Computed values

Compound, Case, Theory, Remark, Result
F-covered α-cristobalite SiO2(101) (4.9 F atoms/nm²), "recoil ejection of F from the surface, kick 25° from the outward normal at a random open azimuth to the F atom, which has 1 F-Si bond to the surface and is outermost, 1.63 nm² cell at 0 K, one trajectory after a recoil of 8.116 eV", r²SCAN molecular dynamics, -, attractive force drawing F back to the surface after 7.41 fs 4.73 eV/Å; attractive force drawing F back to the surface after 15.56 fs 3.42 eV/Å; attractive force drawing F back to the surface after 26.57 fs 1.60 eV/Å; attractive force drawing F back to the surface after 43.82 fs 0.63 eV/Å; attractive force drawing F back to the surface after 61.56 fs 0.31 eV/Å
F/Si(100) at a coverage of 5.1 nm⁻² (substrate initially bare with p(2×2) buckled dimers), "recoil ejection of F from the surface, single recoil event of 6.887 eV, outermost F knocked outward at 0° to the surface normal, 1 F-Si bond to the substrate, 1.18 nm² supercell at 0 K", r²SCAN molecular dynamics, -, attractive force drawing F back to the surface after 6.74 fs 4.13 eV/Å; attractive force drawing F back to the surface after 14.88 fs 3.14 eV/Å; attractive force drawing F back to the surface after 25.3 fs 1.96 eV/Å; attractive force drawing F back to the surface after 36.26 fs 1.13 eV/Å; attractive force drawing F back to the surface after 52.2 fs 0.43 eV/Å
"fluorinated monoclinic HfO2(001), with 7.6 bridging F per nm²", "recoil ejection of F from the surface, kick 25° from the outward normal at a random open azimuth to the F atom, which has 2 F-Hf bonds to the surface and is outermost, 1.06 nm² cell at 0 K, one trajectory after a recoil of 9.732 eV", r²SCAN molecular dynamics, the fragment may still share charge with the slab where its flight was stopped, attractive force drawing F back to the surface after 6.46 fs 3.05 eV/Å; attractive force drawing F back to the surface after 12.52 fs 2.97 eV/Å; attractive force drawing F back to the surface after 19.29 fs 2.29 eV/Å; attractive force drawing F back to the surface after 28.14 fs 1.54 eV/Å; attractive force drawing F back to the surface after 37.97 fs 1.08 eV/Å; attractive force drawing F back to the surface after 47.07 fs 0.62 eV/Å
"initially bare TiN(100), then modified (added F: 5.6 per nm²)", "recoil ejection of F from the surface, kick along the outward normal to the F atom, which has 1 F-Ti bond to the surface and is outermost, 0.71 nm² cell at 0 K, one trajectory after a recoil of 6.625 eV", r²SCAN molecular dynamics, the fragment may still share charge with the slab where its flight was stopped, attractive force drawing F back to the surface after 6.85 fs 3.60 eV/Å; attractive force drawing F back to the surface after 14.96 fs 2.66 eV/Å; attractive force drawing F back to the surface after 23.1 fs 1.90 eV/Å; attractive force drawing F back to the surface after 34.72 fs 0.80 eV/Å; attractive force drawing F back to the surface after 47.89 fs 0.37 eV/Å